Simulation summary

## V6MnFe3 in R-3m
DFT (r2SCAN) results
volume per atom: 12.5 Å3/atom

## ZnMnS2 in P-4m2, #115
r²SCAN+rVV10 results
formation energy: -1.03 eV/atom

## VS in P6_3/mmc, #194
Boltzmann equation in the hybrid HSE06 results
remark: without scattering by spins
κ_L,max/κ_L,min at 300 K (HSE06, BTE): 1.13
lattice thermal conductivity along the least conductive direction at 300 K (BTE, HSE06): 24.02 W/mK
average κ_L at 300 K (HSE06, BTE): 25.07 W/mK

## cubic Laves phase HfCo2, (111) face
DFT (r2SCAN) results
specific surface energy: 2.70 J/m²

## AlSb3O6 in P2_1, #4
r²SCAN+rVV10 results
bulk modulus B_0: 33 GPa

## Os2TiAl in Fm-3m, #225, (211) face
DFT (PBEsol) results
specific surface energy: 3.12 J/m²

## CsNbW2Se6 in P-62m, #189
hybrid DFT (HSE06) results
calculated band gap: 1.58 eV

## ordered Hf0.25Zr0.75N in P-3m1, #164
DFT (r2SCAN) results
formation energy: -1.96 eV/atom

## OsB2 in P63/mmc
DFT (r2SCAN) results
magnetic moment: 0.00 μ_B/atom

## LaCuSi2 in Cmcm, #63
r²SCAN with the coupling to phonons results
r2SCAN Sommerfeld coefficient: 3.38 mJ/(mol K²)

## CaTiSiF2 in P3m1, #156
DFT (r2SCAN) results
volume per atom: 15.8 Å3/atom

## SrWON2 in Pna2_1, #33, (010) face
DFT (r2SCAN) results
ionization potential (IP): 4.78 eV

## NbWS4 in P-6m2, #187
DFT (r2SCAN) results
minimum plasma frequency over polarization directions: 1.09 eV
intermediate principal plasma energy normalized to the largest: 1
solar absorption efficiency of a flat surface: 69 %
visible light transmittance of a film 10 nm thick: 55 %
plasmonic quality factor −ε_1/ε_2 at 633 nm: 0.00
R(633 nm): 31 %

## LiAgCu2O4 in C2/m, #12
r²SCAN+U results
bulk modulus B_0: 78 GPa

## Mg3Te2Se in Imm2, #44
Meep, on r²SCAN+rVV10 with the gap of HSE06 results
extinction ratio of the wire grid at 193 nm: 27.0 dB
wire-grid transmission for the passed polarisation at 193 nm: 28 %

## ZnGa2SnN4 in P-42m
DFT (r2SCAN) results
electronic dielectric permittivity ε_el (r2SCAN meta-GGA): 6.43

## Na2MgCdP2 in P3m1
at 0 K, r²SCAN results
largest clamped electro-optic coefficient: 4.07 pm/V
n³r^S in the optimum orientation: 97.4 pm/V
max. n³r^S/ε (ε parallel to the field): 5.57 pm/V

## SrIr2P2 in P3_221, #154
hybrid DFT (HSE06) results
calculated band gap: 0.62 eV

## InPb2Bi in I4/mmm, #139
DFT (r2SCAN) results
shear modulus: 10 GPa
Young's modulus: 27 GPa

## Ba4Cu3Si20 clathrate, (110) face
DFT (r2SCAN) results
specific surface energy: 0.96 J/m²

## GaAl(H2S)BrCl5·H2O in P2_1, #4
hybrid DFT (HSE06) results
calculated band gap: 5.49 eV

## half-Heusler ScPtSb in F-43m, #216
DFT (r2SCAN) results
shear modulus: 60 GPa
Young's modulus: 156 GPa

## LiNi7O8 in Cmmm, #65
DFT (r2SCAN) results
shear modulus: 98 GPa
Young's modulus: 253 GPa

## Cs2LiCu5Se6 in Pmn21
DFT (r2SCAN) results
reflectivity difference ΔR between polarisations at λ = 555 nm: 0 points